First-principles data

Compound & Space group & System & Theory & Remark & Result \\
\hline
o-HfO$_2$ & Pca2$_1$ & La$_{Hf}$-Ta$_{Hf}$ pair, defect charge -3, electron spin 1/2, point symmetry ~C1 & r²SCAN on HSE06 geometries & the electron may be partly the host's own & net spin on all the Hf atoms 0.20 electrons; net spin on all the La atoms 0.00 electrons; net spin on all the O atoms 0.28 electrons; net spin on all the Ta atoms 0.53 electrons \\
ordered Hf$_{0.5}$Zr$_{0.5}$O$_2$ & Pc & Sr$_{Hf}$-Ta$_{Hf}$ pair, polar o-phase, (001) planes stacked Hf/Zr/Hf/Zr, q = 0, spin state S = 1/2, local symmetry ~C1 & DD-PBE0 on HSE06 geometries & this charge is never the stable one & net spin on all the Hf atoms -0.02 electrons; net spin on all the O atoms 1.00 electrons; net spin on all the Sr atoms 0.02 electrons; net spin on all the Ta atoms 0.00 electrons; net spin on all the Zr atoms -0.01 electrons \\